Simulation summary

| Compound | Symmetry | Functional | Distance between the nearest manganese and chlorine atoms [angstrom] | Distance between the nearest tin and chlorine atoms [angstrom] | Distance between the nearest thallium and chlorine atoms [angstrom] |
|---|---|---|---|---|---|
| Tl$_{2}$MnSnCl$_{6}$ | R-3, rhombohedral | r2SCAN+U+rVV10 | 2.52 | 2.80 | 3.18 |